Calculated properties

formula; symmetry; case; theory; result
TaNbC₂; I4₁/amd, no. 141; -; r²SCAN; net magnetic moment μ 0.00 Bohr magnetons per atom
CsNb₃Bi₂Sb₃(0001); P6₃/mmc, no. 194; another cut; r2SCAN+rVV10; surface energy γ 0.33 J/m2
Ta₃Ru₂CuSn₃; Cc, no. 9; -; r²SCAN; atomic volume 19.3 Å³/atom
Zr5Sn4; P63/mcm; -; r²SCAN; "mass density 7.69 g cm⁻³; formation energy ΔE_cp relative to the most competing phases -38 meV atom⁻¹; cohesive energy E_c 5.26 eV atom⁻¹; density of states at the Fermi level 0.48 per eV per atom"